r2SCAN meta-GGA predicts that melilite-type Ho₂Be₂SiO₇ has a conduction-band density-of-states effective mass of 0.60 m0, an electron effective density of states (Nc) at 300 K of 1.2e+19 cm⁻³, an energy separation between the two lowest conduction bands of 0.65 eV, a hole effective mass of 6.6 m0, a hole density-of-states effective mass of 11 m0 and an effective density of states at the valence band edge at 300 K of 8.7e+20 cm⁻³.
r2SCAN+U predicts that CoPO₄·H₂O (C2/c, no. 15) has a conduction-band density-of-states effective mass of 13 m0, an electron effective density of states (Nc) at 300 K of 1.1e+21 cm⁻³, an energy distance to the next-lowest conduction band with the same spin orientation of 0.05 eV, a hole effective mass of 2.8 m0, a hole density-of-states effective mass of 6.8 m0 and an effective density of states at the valence band edge at 300 K of 4.5e+20 cm⁻³.
r2SCAN+rVV10 gives Cs₂SrCl₄ (Pbam, no. 55) a conduction-band density-of-states effective mass of 0.53 m0, an electron effective density of states (Nc) at 300 K of 9.7e+18 cm⁻³, an energy separation between the two lowest conduction bands of 0.50 eV, a hole effective mass of 6.6 m0, a hole density-of-states effective mass of 6.2 m0 and an effective density of states at the valence band edge at 300 K of 3.9e+20 cm⁻³.
r2SCAN+rVV10 predicts that CaGa₆Se₁₀ (C2, no. 5) has a conduction-band density-of-states effective mass of 0.21 m0, an electron effective density of states (Nc) at 300 K of 2.4e+18 cm⁻³, an energy separation between the two lowest conduction bands of 0.57 eV, a hole effective mass of 2.8 m0, a hole density-of-states effective mass of 3.3 m0 and an effective density of states at the valence band edge at 300 K of 1.5e+20 cm⁻³.
r2SCAN+U+rVV10 gives Cr₂XeF₁₀ (P1̄, no. 2) a conduction-band density-of-states effective mass of 12 m0, an electron effective density of states (Nc) at 300 K of 1e+21 cm⁻³, an energy distance to the next-lowest conduction band with the same spin orientation of 0.02 eV, a separation between the spin-up and spin-down conduction band minima of 0.77 eV, a hole density-of-states effective mass of 19 m0 and an effective density of states at the valence band edge at 300 K of 2.1e+21 cm⁻³.
r2SCAN meta-GGA predicts that ordered SrZr₀.₅Ti₀.₅O₃ (Fm3̄m, no. 225) has a conduction-band density-of-states effective mass of 2.3 m0, an electron effective density of states (Nc) at 300 K of 9e+19 cm⁻³, an energy separation between the two lowest conduction bands of 0.00 eV, a hole effective mass of 1.9 m0, a hole density-of-states effective mass of 5.5 m0 and an effective density of states at the valence band edge at 300 K of 3.3e+20 cm⁻³.
r2SCAN+rVV10 predicts that KTl2InBr6 (R-3) has a conduction-band density-of-states effective mass of 2.7 m0, an electron effective density of states (Nc) at 300 K of 1.1e+20 cm⁻³, an energy separation between the two lowest conduction bands of 1.53 eV, a hole effective mass of 2.2 m0, a hole density-of-states effective mass of 2.8 m0 and an effective density of states at the valence band edge at 300 K of 1.2e+20 cm⁻³.
r2SCAN meta-GGA gives PbScPuO₆ (P3̄1c, no. 163) a conduction-band density-of-states effective mass of 5.5 m0, an electron effective density of states (Nc) at 300 K of 3.2e+20 cm⁻³, an energy distance to the next-lowest conduction band with the same spin orientation of 0.00 eV, a hole effective mass of 3.0 m0, a hole density-of-states effective mass of 7.9 m0 and an effective density of states at the valence band edge at 300 K of 5.5e+20 cm⁻³.
r2SCAN+rVV10 gives C₈H₁₀Br₂CdN₆O₂ (P1̄, no. 2) a conduction-band density-of-states effective mass of 7.2 m0, an electron effective density of states (Nc) at 300 K of 4.8e+20 cm⁻³, an energy separation between the two lowest conduction bands of 0.01 eV, a hole effective mass of 9.0 m0, a hole density-of-states effective mass of 7.8 m0 and an effective density of states at the valence band edge at 300 K of 5.5e+20 cm⁻³.
r2SCAN meta-GGA gives CsLi6NbO6 (R-3m) a conduction-band density-of-states effective mass of 5.5 m0, an electron effective density of states (Nc) at 300 K of 3.3e+20 cm⁻³, an energy separation between the two lowest conduction bands of 0.14 eV, a hole effective mass of 2.1 m0, a hole density-of-states effective mass of 2.2 m0 and an effective density of states at the valence band edge at 300 K of 8e+19 cm⁻³.
r2SCAN meta-GGA gives TmScGe₂O₇ (C2, no. 5) a conduction-band density-of-states effective mass of 0.47 m0, an electron effective density of states (Nc) at 300 K of 8.1e+18 cm⁻³, an energy separation between the two lowest conduction bands of 0.78 eV, a hole effective mass of 3.0 m0, a hole density-of-states effective mass of 5.1 m0 and an effective density of states at the valence band edge at 300 K of 2.9e+20 cm⁻³.
r2SCAN meta-GGA predicts that LaSbO₃ (R3m, no. 160) has a conduction-band density-of-states effective mass of 1.6 m0, an electron effective density of states (Nc) at 300 K of 5.3e+19 cm⁻³, an energy separation between the two lowest conduction bands of 1.32 eV, a hole effective mass of 4.9 m0, a hole density-of-states effective mass of 14 m0 and an effective density of states at the valence band edge at 300 K of 1.3e+21 cm⁻³.
r2SCAN meta-GGA gives YSi₄B₁₈C (C2/m, no. 12) a conduction-band density-of-states effective mass of 0.83 m0, an electron effective density of states (Nc) at 300 K of 1.9e+19 cm⁻³, an energy separation between the two lowest conduction bands of 0.00 eV, a hole effective mass of 0.90 m0, a hole density-of-states effective mass of 3.1 m0 and an effective density of states at the valence band edge at 300 K of 1.4e+20 cm⁻³.
r2SCAN meta-GGA gives La₃WO₆(BO₃) (P6₃, no. 173) a conduction-band density-of-states effective mass of 4.9 m0, an electron effective density of states (Nc) at 300 K of 2.7e+20 cm⁻³, an energy separation between the two lowest conduction bands of 0.06 eV, a hole effective mass of 9.3 m0, a hole density-of-states effective mass of 17 m0 and an effective density of states at the valence band edge at 300 K of 1.7e+21 cm⁻³.
r2SCAN meta-GGA gives Na5OsO4N (Cmcm) a conduction-band density-of-states effective mass of 2.4 m0, an electron effective density of states (Nc) at 300 K of 9.3e+19 cm⁻³, an energy separation between the two lowest conduction bands of 0.04 eV, a hole effective mass of 9.9 m0, a hole density-of-states effective mass of 16 m0 and an effective density of states at the valence band edge at 300 K of 1.7e+21 cm⁻³.
r2SCAN+rVV10 gives Na4PmTm3Te8 (R-3m) a conduction-band density-of-states effective mass of 1.1 m0, an electron effective density of states (Nc) at 300 K of 2.9e+19 cm⁻³, an energy separation between the two lowest conduction bands of 0.00 eV, a hole effective mass of 0.51 m0, a hole density-of-states effective mass of 1.1 m0 and an effective density of states at the valence band edge at 300 K of 2.7e+19 cm⁻³.
r2SCAN meta-GGA gives Ca₅Ti₂N₆ (C2/c, no. 15) a conduction-band density-of-states effective mass of 0.91 m0, an electron effective density of states (Nc) at 300 K of 2.2e+19 cm⁻³, an energy separation between the two lowest conduction bands of 0.06 eV, a hole effective mass of 3.3 m0, a hole density-of-states effective mass of 6.1 m0 and an effective density of states at the valence band edge at 300 K of 3.8e+20 cm⁻³.
r2SCAN+U predicts that AgCrF₄ (Cmmm, no. 65) has a conduction-band density-of-states effective mass of 0.77 m0, an electron effective density of states (Nc) at 300 K of 1.7e+19 cm⁻³, an energy distance to the next-lowest conduction band with the same spin orientation of 0.64 eV, a separation between the spin-up and spin-down conduction band minima of 0.66 eV, a hole effective mass of 3.1 m0 and a hole density-of-states effective mass of 5.4 m0.
r2SCAN meta-GGA gives Cu₁₀Te₄S₁₃ (Cm, no. 8) a conduction-band density-of-states effective mass of 1.4 m0, an electron effective density of states (Nc) at 300 K of 4e+19 cm⁻³, an energy separation between the two lowest conduction bands of 0.14 eV, a hole effective mass of 1.1 m0, a hole density-of-states effective mass of 1.1 m0 and an effective density of states at the valence band edge at 300 K of 3.1e+19 cm⁻³.
r2SCAN+rVV10 predicts that Rb₂SrUS₄ (P2/m, no. 10) has a conduction-band density-of-states effective mass of 2.3 m0, an electron effective density of states (Nc) at 300 K of 9e+19 cm⁻³, an energy distance to the next-lowest conduction band with the same spin orientation of 0.16 eV, a separation between the spin-up and spin-down conduction band minima of 0.90 eV, a hole effective mass of 3.0 m0 and a hole density-of-states effective mass of 3.1 m0.
r2SCAN+rVV10 gives PS₂F (Pnna, no. 52) a conduction-band density-of-states effective mass of 1.4 m0, an electron effective density of states (Nc) at 300 K of 4.2e+19 cm⁻³, an energy separation between the two lowest conduction bands of 0.15 eV, a hole effective mass of 0.84 m0, a hole density-of-states effective mass of 3.2 m0 and an effective density of states at the valence band edge at 300 K of 1.5e+20 cm⁻³.
r2SCAN+rVV10 predicts that K2ZnCl4 (Pnma) has a conduction-band density-of-states effective mass of 0.45 m0, an electron effective density of states (Nc) at 300 K of 7.7e+18 cm⁻³, an energy separation between the two lowest conduction bands of 0.76 eV, a hole effective mass of 1.6 m0, a hole density-of-states effective mass of 3.0 m0 and an effective density of states at the valence band edge at 300 K of 1.3e+20 cm⁻³.
r2SCAN meta-GGA predicts that AgAuBr₂F₃ (P1̄, no. 2) has a conduction-band density-of-states effective mass of 2.9 m0, an electron effective density of states (Nc) at 300 K of 1.2e+20 cm⁻³, an energy distance to the next-lowest conduction band with the same spin orientation of 1.02 eV, a hole effective mass of 0.86 m0, a hole density-of-states effective mass of 3.9 m0 and an effective density of states at the valence band edge at 300 K of 1.9e+20 cm⁻³.
r2SCAN+rVV10 gives acetic acid (C₂H₄O₂) (Pna2₁, no. 33) a conduction-band density-of-states effective mass of 10 m0, an electron effective density of states (Nc) at 300 K of 8.1e+20 cm⁻³, an energy separation between the two lowest conduction bands of 0.00 eV, a hole effective mass of 8.7 m0, a hole density-of-states effective mass of 12 m0 and an effective density of states at the valence band edge at 300 K of 1.1e+21 cm⁻³.
r2SCAN+rVV10 gives Cs₃Hg₂Cl₂F₅ (I4/mmm, no. 139) a conduction-band density-of-states effective mass of 0.48 m0, an electron effective density of states (Nc) at 300 K of 8.4e+18 cm⁻³, an energy separation between the two lowest conduction bands of 1.42 eV, a hole effective mass of 2.7 m0, a hole density-of-states effective mass of 4.1 m0 and an effective density of states at the valence band edge at 300 K of 2.1e+20 cm⁻³.
r2SCAN meta-GGA predicts that Rb2AlH5 (P4/mmm) has a conduction-band density-of-states effective mass of 0.83 m0, an electron effective density of states (Nc) at 300 K of 1.9e+19 cm⁻³, an energy separation between the two lowest conduction bands of 2.04 eV, a hole effective mass of 1.1 m0, a hole density-of-states effective mass of 1.1 m0 and an effective density of states at the valence band edge at 300 K of 2.8e+19 cm⁻³.
r2SCAN meta-GGA predicts that Cs₂ReF₇ (C2/c, no. 15) has a conduction-band density-of-states effective mass of 24 m0, an electron effective density of states (Nc) at 300 K of 2.9e+21 cm⁻³, an energy distance to the next-lowest conduction band with the same spin orientation of 0.00 eV, a separation between the spin-up and spin-down conduction band minima of 0.75 eV, a hole density-of-states effective mass of 20 m0 and an effective density of states at the valence band edge at 300 K of 2.2e+21 cm⁻³.
r2SCAN+rVV10 predicts that C₂H₅CdN₃O₅S (P1̄, no. 2) has a conduction-band density-of-states effective mass of 8.9 m0, an electron effective density of states (Nc) at 300 K of 6.6e+20 cm⁻³, an energy separation between the two lowest conduction bands of 0.02 eV, a hole effective mass of 17 m0, a hole density-of-states effective mass of 12 m0 and an effective density of states at the valence band edge at 300 K of 1e+21 cm⁻³.
r2SCAN+rVV10 predicts that Rb₂NaOBr (P4/mmm, no. 123) has a conduction-band density-of-states effective mass of 0.37 m0, an electron effective density of states (Nc) at 300 K of 5.7e+18 cm⁻³, an energy separation between the two lowest conduction bands of 2.04 eV, a hole effective mass of 1.7 m0, a hole density-of-states effective mass of 9.7 m0 and an effective density of states at the valence band edge at 300 K of 7.6e+20 cm⁻³.
r2SCAN meta-GGA gives LiLa₃SnS₇ (P6₃, no. 173) a conduction-band density-of-states effective mass of 3.4 m0, an electron effective density of states (Nc) at 300 K of 1.6e+20 cm⁻³, an energy separation between the two lowest conduction bands of 0.00 eV, a hole effective mass of 0.96 m0, a hole density-of-states effective mass of 1.1 m0 and an effective density of states at the valence band edge at 300 K of 3e+19 cm⁻³.
r2SCAN meta-GGA gives Na2Ag2NpSe4 (C2/m) a conduction-band density-of-states effective mass of 6.8 m0, an electron effective density of states (Nc) at 300 K of 4.4e+20 cm⁻³, an energy distance to the next-lowest conduction band with the same spin orientation of 0.01 eV, a hole effective mass of 0.90 m0, a hole density-of-states effective mass of 1.5 m0 and an effective density of states at the valence band edge at 300 K of 4.4e+19 cm⁻³.
r2SCAN+rVV10 gives K₂TbPuTe₄ (P2/m, no. 10) a conduction-band density-of-states effective mass of 14 m0, an electron effective density of states (Nc) at 300 K of 1.3e+21 cm⁻³, an energy distance to the next-lowest conduction band with the same spin orientation of 0.00 eV, a hole effective mass of 0.67 m0, a hole density-of-states effective mass of 0.80 m0 and an effective density of states at the valence band edge at 300 K of 1.8e+19 cm⁻³.